Simulation summary

We ran PBEsol on HSE06 geometries on a pair made of F in an interstitial position and B replacing Si in 4H-SiC (4H polytype, charge -1, spin 1/2, on the quasi-cubic site of Si, about C1 symmetry, nucleus: C with 4 Si at 1.83 to 1.90 Å, 2.57 Å from the atom with the most spin) (remark: this charge is never the stable one) and found that its A_iso(¹³C) is 32.4 MHz, its dipolar ¹³C hyperfine coupling constant T (A∥ = a_iso + 2T) is 3.76 MHz and its N↑ − N↓ in the atom's Voronoi cell is 0.039 electrons. When Se on C's site in C [Fd-3m] (charge +1, spin 1/2, about Cs symmetry, nucleus: C with 3 C at 1.49 to 1.54 Å and 1 Se at 1.80 Å, 1.8 Å from the atom with the most spin, mean of 2 alike) is calculated with HSE06 hybrid DFT, the A_iso(¹³C) is 88.8 MHz, the dipolar ¹³C hyperfine coupling constant T (A∥ = a_iso + 2T) is 15.8 MHz, the N↑ − N↓ in the atom's Voronoi cell is 0.135 electrons, the net s-electron spin within the atom's projector augmented-wave sphere is 0.014 electrons and the p-orbital spin population in the atom's PAW sphere is 0.081 electrons.